Simulation summary

We ran r²SCAN on a Ga atom (with a share of the trapped electrons; neighbours O at 1.82, 1.88 and 1.93 Å; nearest metal Ga at 2.44 Å; 5.41 Å from the defect) at interstitial H (charge -1; as a hydroxyl; nearest metals Ga at 2.4 Å, Zn at 2.5 Å, Zn at 2.7 Å, Ga at 3.2 Å and Ga at 3.2 Å) in amorphous Ga-Zn-O with Ga:Zn = 2:1 (remark: a learned potential made the glass; metals trap two of the electrons) and found that its s-electron gain inside the atomic sphere vs. the same atom with no defect is 0.04.
We ran r²SCAN on a Ga atom (with a share of the trapped electrons; neighbours O at 1.91, 1.93 and 1.94 Å; nearest metal Ga at 2.45 Å; 1.86 Å from the defect) at an O vacancy (charge 0; the missing O was bonded to 3 Ga; nearest metals Ga at 1.4 Å, Ga at 1.9 Å, Ga at 2.3 Å, In at 3.4 Å and Ga at 3.7 Å) in amorphous In-Ga oxide (In:Ga = 1:1) (remark: a learned potential made the glass) and found that its s-electron gain inside the atomic sphere vs. the same atom with no defect is 0.13.
When an In atom (with a share of the trapped electrons; neighbours O at 2.13, 2.15, 2.31 and 2.49 Å; nearest metal Zn at 2.71 Å; 1.71 Å from the defect) at an O vacancy with one H 3.9 Å away (charge -1; as H on metal; the missing O was bonded to 1 In and 3 Zn; the metals nearest to the vacant site are In at 1.7 Å, Zn at 1.8 Å, In at 2.4 Å, In at 2.5 Å and Zn at 3.2 Å) in amorphous In-Zn oxide (In:Zn = 1:2) is calculated with r²SCAN (remark: a learned potential made the glass; it may ionize in a larger cell; metals trap two of the electrons, and in HSE06 such forms are almost never as stable as charge +1; includes a lasting rearrangement of the glass), the s-electron gain inside the atomic sphere vs. the same atom with no defect is 0.17.
When an In atom (with a share of the trapped electrons; neighbours O at 2.09, 2.14 and 2.22 Å; nearest metal In at 2.83 Å; 1.82 Å from the defect) at an O vacancy holding one H (charge -1; as H on metal; the missing O was bonded to 2 In and 2 Ga; nearest metals In at 1.8 Å, Ga at 2.0 Å, In at 2.1 Å, Ga at 2.5 Å and Ga at 3.7 Å) in amorphous In-Ga-O with In:Ga = 1:2 is calculated with r²SCAN (remark: a learned potential made the glass; metals trap two of the electrons, and in HSE06 such forms are almost never as stable as charge +1), the s-electron gain inside the atomic sphere vs. the same atom with no defect is 0.17.
When an In atom (with a share of the trapped electrons; neighbours O at 2.09, 2.15, 2.22 and 2.27 Å; nearest metal Zn at 2.61 Å; 2.78 Å from the defect) at interstitial H (charge -1; as a hydroxyl; nearest metals Zn at 2.3 Å, Zn at 2.5 Å, Zn at 2.5 Å, Zn at 2.5 Å and In at 2.8 Å) in amorphous In-Zn-O with In:Zn = 1:5 is calculated with r²SCAN (remark: a learned potential made the glass; it may ionize in a larger cell; metals trap two of the electrons, and in HSE06 such forms are almost never as stable as charge +1; includes a lasting rearrangement of the glass), the s-electron gain inside the atomic sphere vs. the same atom with no defect is 0.12.
When a Zn atom (with a share of the trapped electrons; neighbours O at 1.92, 2.03 and 2.25 Å; nearest metal Ga at 2.37 Å; 2.36 Å from the defect) at interstitial H (charge -1; as a hydroxyl; nearest metals Zn at 2.3 Å, Zn at 2.4 Å, Zn at 2.4 Å, Zn at 2.7 Å and Ga at 2.9 Å) in amorphous Ga-Zn-O with Ga:Zn = 1:2 is calculated with r²SCAN (remark: a learned potential made the glass; it may ionize in a larger cell; metals trap two of the electrons, and in HSE06 such forms are almost never as stable as charge +1; includes a lasting rearrangement of the glass), the s-electron gain inside the atomic sphere vs. the same atom with no defect is 0.05.